According to HSE06, a (11$\bar{2}$0) slab of FrCrSe$_{2}$ [R3m] (film 7.7 angstroms in thickness) (remark: doubtful: it includes the strain energy of another functional's geometry) has a surface formation energy of 0.2 J/m2.

At the PBEsol level, Hf$_{5}$VNb$_{2}$Co$_{4}$ [I4/mmm] shows a magnetic moment of 0.3 μB/atom.

According to PET-MAD-S 1.6 (machine-learned potential), a (0001) slab of Mg$_{3}$ZnAl$_{3}$ [P6$_{3}$/m] (film 11.7 angstroms in thickness) has a surface formation energy of 0.7 J/m2.

At the r2SCAN level, substitutional Ti (Ti$_{\mathrm{W}}$) (14-fold site) in tungsten [Pm$\bar{3}$n] (6.25% Ti-doped) shows a density of states within about 0.4 eV of the Fermi energy of 0.492 states/eV per atom.

At the PBEsol level, a (110) slab of CoPt$_{2}$Ni [P4/mmm] (film 7.5 angstroms in thickness) shows a work function of 5.3 eV.

According to PET-OMat-S (machine-learned potential), Sc$_{2}$SbSe [Pnma] (remark: without LO-TO splitting) has a top zone-centre optical mode of 275 cm⁻¹.

According to HSE06, the (110) surface of Ga2SiS [I-42d] (11.7 Å film) has a surface formation energy of 0.7 J/m2.

At the r2SCAN+SOC level, Ba3Ge2Si2 [Immm] shows a density of states within about 0.4 eV of the Fermi energy of 0.519 states/eV per atom.

According to HISS, RuCuO$_{4}$ [Pnc2] has a density of states within about 0.4 eV of the Fermi energy of 0.323 states/eV per atom.

At the MACE-MPA-0 (machine-learned potential) level, MgAlInSnO$_{6}$ [R3] shows a C44 of 72.21 GPa, a highest Gamma-point phonon wavenumber of the calculated cell of 646.0 cm⁻¹, a mixing enthalpy with respect to R3 MgIn$_{2}$SnO$_{6}$ and R3 MgAl$_{2}$SnO$_{6}$ of 8.593 meV/atom, a Voigt-Reuss-Hill Poisson ratio ν$_{VRH}$ of 0.292, a longitudinal sound speed in the polycrystalline material of 7.027 km s⁻¹ and a transverse wave speed c$_{T}$ in a polycrystalline solid of 3.808 km s⁻¹.

At the TASK level, a (010) slab of gallium niobate [Pnc2] (film 9.3 angstroms in thickness) shows a theoretical direct gap E$_{g}$,dir of 4.318 eV.

At the HSE06 level, Bi2S2Se [Immm] shows a theoretical direct gap E$_{g}$,dir of 1.467 eV.

At the HSEsol level, a (100) slab of AgCu$_{2}$Al [Pmmn] (film 6.4 angstroms in thickness) shows a theoretical band gap of 0.0 eV.

At the HSE06 level, a (100) slab of SnTe$_{3}$ [P4/nmm] (film 11.0 angstroms in thickness) (remark: doubtful) shows a density of states within about 0.2 eV of the Fermi energy of 0.265 states/eV per atom.

According to r2SCAN+rVV10, Pb replacing Ga (Pb$_{\mathrm{Ga}}$) (6-fold site) in Ca$_{2}$Ga$_{2}$O$_{5}$ [Ima2] (substituted fraction x = 1/8) has a theoretical largest gap near E$_{F}$ of 1.614 eV and a theoretical E$_{LUMO}$ − E$_{HOMO}$ of 0.000 eV.

According to HSE06, a neutral Y vacancy (V$_{\mathrm{Y}}$) (6-fold site) in Y$_{2}$SSe$_{2}$ [Cmcm] (30-atom host supercell) (remark: doubtful: the cell, or its vacuum, may be too small for this result) has a theoretical largest gap near E$_{F}$ of 0.532 eV.